Calculated properties

- a-HfO2 with F coverage of 6.7 nm⁻², surface Hf atom (bonded to 5 O and F, and to O of the adsorbate; 3.9 Å below the adsorbate-free surface's top heavy atom; one of 2 alike) beside adsorbed atomic O, coverage 0.84 per nm²: PBEsol ΔSCF on r2SCAN+rVV10 geometries (remark: its lab check passed, but had no case like this; one small patch, and a learned potential made the glass; the surface is metastable, as it has a lower form; a bond of the surface opens; less sure for a transition metal in a compound) core-level Hf 4f7/2 binding-energy shift (relative to the substrate's own line) 0.45 eV